Calculated properties

Task: estimate the HSE06 on r²SCAN geometries result for B dopant at an Si lattice site, 1/2⟨110⟩{001} Lomer edge dislocation, in Si in Fd-3m (Burgers vector 1/2⟨110⟩, line along ⟨110⟩, glide plane (001), core structure: 5/7 ring, one defect per 15.4 Å of line) (remark: the same calculation in r2SCAN missed its lab check; may be wrong, to judge by measurements; the crystal between the cell's cores is strongly sheared).
Answer: binding energy to the dislocation in charge state -1 (positive = attractive) 0.86 eV